First-principles data

| formula | space group | system | functional | remark | result |
|---|---|---|---|---|---|
| CH<sub>3</sub>NH/Ir(111) | - | - | r2SCAN+rVV10//rev-vdW-DF2 | the same calculation in rev-vdW-DF2 missed its lab check | formation energy (against CH4(g), NH3(g) and H2(g)) 0.28 eV |
| polar orthorhombic (Pca21) Hf0.5Zr0.5O2 with Ce on 6.25% of the cation sites | - | (111) film at +1% biaxial strain, one quasi-random Hf15Zr15Ce2O64 cell, single domain, axis 1 the long one and 3 along the polarization as counted from fluorite | DFT-LDA | not checked against measurements | elastic constant C44 85 GPa; elastic constant C55 84 GPa; elastic constant C66 122 GPa |
| wurtzite Al<sub>0.75</sub>Sc<sub>0.25</sub>N with Zn on 2.08% of the cation sites and O on 2.08% of the anion sites | - | σ = 0, Al<sub>35</sub>Sc<sub>12</sub>ZnN<sub>47</sub>O SQS (one configuration), homogeneous P reversal, wurtzite → h-BN-like → inverted wurtzite | DFT-LDA | not checked against measurements | switching barrier 90.4 meV per formula unit; energy of the reversed state relative to the start, with the dopants left in place 10.1 meV per formula unit |
| gaseous Cu(acac)(NCMe) | - | name: (acetonitrile)(acetylacetonato)copper | ωB97X-D3(BJ) | - | Hirshfeld charge on the Cu atom 0.36 e; Hirshfeld charge on the acetylacetonato ligand -0.49 e; Hirshfeld charge on the acetonitrile ligand 0.12 e |
| titanium(IV) carbide (TiC) | #225 | Co replacing C (Co<sub>C</sub>) | r2SCAN meta-GGA | not checked against measurements | solution energy (against bulk Co and diamond) 4.32 eV |
| polar orthorhombic (Pca21) HfO<sub>2</sub> with Ti on 6.25% of the cation sites | - | (111) film under +1% biaxial strain, one quasirandom Hf<sub>30</sub>Ti<sub>2</sub>O<sub>64</sub> supercell, lowest of the unconstrained polarization-reversal paths found, 32 f.u. reversed | DFT-LDA | not checked against measurements | switching barrier 91.2 meV per formula unit |
| amorphous mixed oxide of indium, gallium and zinc in the atomic proportions 4:1:1 | - | O atom (bonded to 2 In and 1 Zn at 1.96 to 2.12 Å), quenched structure 2, no defects | LAK on r2SCAN geometries | such values missed their lab check; a learned potential made the glass | quadrupole coupling C_Q of ¹⁷O 5.53 MHz |
| RhCl(PF3) on the Al/Rh-terminated (110) surface of RhAl | - | - | rev-vdW-DF2 | some starts fell apart, so it may be short-lived | shortest bond from adsorbate Rh to surface Al 2.39 Å; shortest bond from adsorbate Rh to surface Rh 2.76 Å; shortest bond from adsorbate Cl to surface Rh 2.49 Å; Rh-Cl bond length within the adsorbate 2.37 Å; Rh-P bond length within the adsorbate 2.16 Å; F-P bond length within the adsorbate 1.59 Å |
| cubic aluminum monophosphide | - | Cl replacing P (Cl<sub>P</sub>) | r2SCAN with HSE06 band edges | - | highest stable charge 2 e; lowest stable charge 0.00 e |
| the reaction CHCHO* + O* → CHCO* + OH* on Rh(211) | - | - | optB88-vdW//rev-vdW-DF2 | the same calculation in rev-vdW-DF2 missed its lab check | activation barrier from the separately adsorbed reactants 1.54 eV |
| InGaZnO<sub>4</sub>:Si (R3m, 25% substitution on the Ga site, [Si] = 3.1×10²¹ cm⁻³) | - | crystalline, separate Ga and Zn layers, periodic dopants (q = 0), undoped r2SCAN cell, w/o SOC | r2SCAN meta-GGA | the same calculation in HSE06 missed its lab check | rise of the absorption edge (undoped host with as many electrons in rigid bands) 1.984 eV; optical effective mass (undoped host with as many electrons in rigid bands) 0.659 m_e; unscreened plasma energy (undoped host with as many electrons in rigid bands) 2.53 eV |
| TiC(001)/P4mm-KNbO<sub>3</sub>(001)/TiC(001) capacitor under short-circuit boundary conditions | - | 16 cation planes thick, ending in NbO2 below and KO above, rock-salt TiC strained to fit the film, abrupt single-domain model, at the bottom electrode | RPBE on r2SCAN+rVV10 geometries | the same calculation in r2SCAN+rVV10 missed its lab check; the electrode is strained by up to 8.1%; sensitive to the k-mesh; carriers spilled into the film in r2SCAN+rVV10, so barriers and fields reflect a pinned band edge, not the interface; includes any change in the interface's bonding | change in the electron barrier on polarization switching (pointing away from the electrode minus toward it) 0.52 eV |
| gas-phase dissociative ionization e⁻ + SiCpF2 → SiCpF⁺ + F + 2 e⁻ | - | - | B2GP-PLYP-D3(BJ)//ωB97X-D3(BJ) | not checked against measurements | thermochemical threshold energy at 0 K 12.62 eV |
| amorphous oxide of In and Ga in the atomic ratio 1:5 | - | Ga atom (bonded to 4 O at 1.84 to 1.89 Å), quenched structure 2, no defects | LAK on r2SCAN geometries | such values missed their lab check; a learned potential made the glass | quadrupole coupling C_Q of ⁷¹Ga -14.2 MHz |
| Co at the Σ11 (113)[1-10] symmetric tilt grain boundary of fcc Cu | - | areal solute density 1/0.85 nm⁻² | RPBE | only its sign in r2SCAN was checked against measurements | Rice-Wang change in the work of separation per solute atom (negative if embrittling) (solute at its most stable site on either fracture surface) -0.04 eV |
| interstitial H in amorphous Ga2O3 | - | - | HSE06 hybrid DFT | a learned potential made the glass; not checked against measurements; the RPA puts such levels lower in energy | standard deviation over sites of the transition level (+1/-1) 0.18 eV; standard deviation over sites of the transition level (+1/-1, after any downhill hop at each charge) 0.17 eV; standard deviation over sites of the transition level (+1/-1, counting only the hydride at -1) 0.21 eV |
| reaction Mo(EtCp)* + O* → Mo(cyclo[C(CH2CH2)CHCHCHCH])* + OH* on Mo(110) | - | - | optB88-vdW//rev-vdW-DF2 | the same calculation in rev-vdW-DF2 missed its lab check | activation barrier from the separately adsorbed reactants 1.96 eV |
| rutile TiO2 with 1 In for Ti and 1 interstitial H in 8 formula units | - | lowest arrangement found, stress-free, space group P1, the ideal rutile cell's axes a ≤ b, single domain at 0 K and fixed strain | r2SCAN+rVV10 with PBEsol's Born charges and ε∞ | this method missed its lab check; undoped rutile TiO2 comes out much too soft | lowest principal static permittivity 44.7; middle principal static permittivity 72.9; highest principal static permittivity 126 |
| TiCr<sub>2</sub> | #227 | - | r2SCAN meta-GGA | not checked against measurements | product ρλ of resistivity and mean free path (constant mean free path) 13.2 ×10⁻¹⁶ Ω m² |
| additional beryllium atom in the amorphous Si<sub>3</sub>N<sub>4</sub> matrix | - | electron chemical potential at midgap | r2SCAN meta-GGA | not checked against measurements; a learned potential made the glass; no lower charge was tried; the guest binds to a flaw of the glass in some cells | most stable charge state 0.00 e |
| one N atom replacing one O atom in amorphous In-Ga-Zn oxide (In:Ga:Zn atomic ratio 2:1:1) | - | O site originally coordinated by two Zn at 1.99 and 2.02 Å and two In at 2.15 and 2.17 Å | HISS | a learned potential made the glass; not checked against measurements, and a related check on crystals missed; one site in one model | transition level below conduction band (+1/-1) 1.73 eV; transition level above valence band (+1/-1) 1.52 eV |
| fcc rhodium (111) junction with a 11-atomic-plane Ta-terminated rock-salt TaN(111) liner | - | bottom/middle/top, surface cell ratio 4:3:4, ε<sub>max</sub> = 0.1%, in-plane rotation of close-packed rows between adjacent crystals 30° (lower interface), 30° (upper interface), twin-related leads | LAK + Landauer transport | the same calculation in r2SCAN missed its lab check on sharp joins of pure metals; an idealized interface; a lower structure may exist | specific resistance 1.85 fΩ m²; mean electron reflection probability 80.5 %; Landauer conductance per area 0.4343 ×10¹⁵ S/m² |
| hydrogen transfer from adsorbed CHC to the Si-terminated TiSi(210) surface (b < c < a setting) to form adsorbed C2 | - | - | harmonic transition-state theory on rev-vdW-DF2 | this method missed its lab check on barriers | log10 of the forward rate constant in s⁻¹ (200 °C) 2.4; log10 of the forward rate constant in s⁻¹ (300 °C) 4.3; log10 of the forward rate constant in s⁻¹ (400 °C) 5.6; log10 of the backward rate constant in s⁻¹ (300 °C, per site at unit coverages) 7.5 |
| alpha-quartz silicon(IV) oxide | - | Si vacancy (V<sub>Si</sub>), charge -3, spin 1/2, about C1 symmetry, nucleus: Si with 4 O at 1.61 to 1.64 Å, 1.61 Å from the atom with the most spin | DD-PBE0 on HSE06 geometries | HSE06, which gave the structure, may spread the hole too far; the isotropic part lacks core polarization | isotropic ²⁹Si hyperfine coupling a 44.1 MHz; axial ²⁹Si hyperfine coupling b (A∥ = a + 2b) -1.83 MHz |
| electron-impact ion-pair formation from gas-phase Ru(PH<sub>3</sub>) giving PH<sub>3</sub>⁺ + Ru⁻ | - | - | B2GP-PLYP-D3(BJ)//ωB97X-D3(BJ) | not checked against measurements; a species has a lower, rearranged form; an atom's spin-orbit lowering may be too small | thermochemical threshold energy at 0 K 10.07 eV |
| gaseous Y(tfac)3 | - | tfac: trifluoroacetylacetonato | PBE0-D3(BJ) | - | dipole moment 3.55 D; HOMO energy -7.38 eV; calculated HOMO-LUMO gap 5.09 eV; zero-point energy 705.9 kJ/mol; standard entropy at 298 K 877 J/(mol K); harmonic wavenumber of the strongest infrared band 1679 cm-1 |
| hexagonal ZnO (layered, sheets fixed flat) with an average Mg cation-site occupancy of 50% and the dopants in successively filled adjacent layers perpendicular to c | - | fully relaxed Zn<sub>24</sub>Mg<sub>24</sub>O<sub>48</sub> supercell | r2SCAN+rVV10 | - | mean Bader charge of Mg 1.74 e; mean Bader charge of Zn 1.30 e; mean Bader charge of O -1.52 e |
| Pd<sub>2</sub>Al<sub>3</sub> | #164 | Al vacancy (V<sub>Al</sub>), Al 1a site | RPBE + dilute-defect thermodynamics | not checked against measurements | effective formation energy at low temperature (stoichiometric crystal) 1.61 eV |
| cation-deficient wurtzite Al<sub>0.67</sub>Sc<sub>0.33</sub>N with 2.08% of cation sites vacant to compensate O on 6.25% of anion sites | - | stress-free, Al<sub>31</sub>Sc<sub>16</sub>N<sub>45</sub>O<sub>3</sub> SQS supercell, one configuration | DFT (PBEsol) | the same calculation in r2SCAN+rVV10 missed its lab check | electromechanical coupling kt² 22.5 % |
| amorphous mixed oxide of indium, gallium and zinc in the atomic proportions 3:1:2 | - | In atom (neighbours O at 2.06, 2.08, 2.08, 2.19 and 2.52 Å; nearest metal In at 3.01 Å; 2.3 Å from the defect) at an O vacancy (charge +2; the missing O was bonded to 1 In and 3 Zn; nearest metals Zn at 2.2 Å, In at 2.3 Å, Zn at 2.5 Å, Zn at 2.5 Å and Zn at 3.4 Å) | r2SCAN ΔSCF | not checked against measurements; a learned potential made the glass; without the cell's charged background, about 0.2 eV higher per unit of positive charge | core-level In 3d binding-energy shift (relative to its element's mean in the defect-free film) 0.73 eV |
| amorphous In-Ga oxide (In:Ga = 1:1) | - | O atom (neighbours Ga at 1.82 Å (which has 4 O), In at 2.11 Å (6 O), In at 2.14 Å (5 O); 3.94 Å from the defect) at interstitial H (charge -1; as H on metal; nearest metals In at 1.8 Å, Ga at 2.3 Å, Ga at 2.9 Å, In at 3.0 Å and Ga at 3.2 Å) | HSE06 ΔSCF on r2SCAN geometries | not checked against measurements; a learned potential made the glass; usually not the lowest form at this charge; without the cell's charged background, about 0.2 eV higher per unit of positive charge | core-level O 1s binding-energy shift (relative to its element's mean in the defect-free film) -0.29 eV |
| β-Si<sub>3</sub>N<sub>4</sub>(0001), surface coverage 6.0 NH<sub>2</sub> nm⁻² and 6.0 NH nm⁻² | - | reaction N-H* + N-SiH2Cl* → (N)2SiH2* + HCl (later ligand exchange; following N-H* + SiH2Cl2 → N-SiH2Cl* + HCl; the grafted Si is bonded to one NH of the surface), surface supercell of 1.50 nm² | ωB97M-V//r2SCAN+rVV10 with a CCSD(T) cluster correction | r2SCAN+rVV10 missed its lab check on barriers; may be largely strain; other bonds change too | overall barrier (largest rise from any state to a later one, desorption included) 1.85 eV |